DFT results

Within r²SCAN with HSE06 band edges, the V_Sb defect in cubic ordered AlSb0.125As0.875 in #216 (remark: further charges may be stable) is found to have a (3+/+) transition level above the valence band of 0.01 eV, a (3+/+) transition level below the conduction band of 1.65 eV, a (+/0) donor level above the valence band of 1.13 eV, a donor ionization energy (+/0) of 0.53 eV, an acceptor ionization energy (0/-) of 1.16 eV and a (0/-) acceptor level below the conduction band of 0.50 eV.